Simulation summary

formula, system, method, ⟨Mg–C⟩ [Å], ⟨Mg–O⟩ [Å], ⟨d(Mg–Mg)⟩ for bridged pairs [Å], min. intermol. H-H dist. [Å], shortest intermolecular C···H distance [Å], shortest intermolecular O···H distance [Å]
solid Mg4(OiPr)4(Me)4, "molecular crystal, space group P2/c, 2 formula units per primitive cell", rev-vdW-DF2, 2.116, 2.068, 3.042, 2.22, 2.82, 2.79